Computed values

Within PBE0-D3(BJ), the gas-phase reaction Rh(acac)(C4H6) → Rh(C4H6) + acac (C4H6: butadiene, acac: acetylacetonato) is found to have a d_reactant(Rh-O), leaving ligand of 2.033 Å, a Wiberg-Mayer bond order to the leaving group (total) of 0.71, a Bader charge of the leaving ligand in the reactant of -0.63 e and an electronic dissociation energy to frozen fragments of 507 kJ/mol.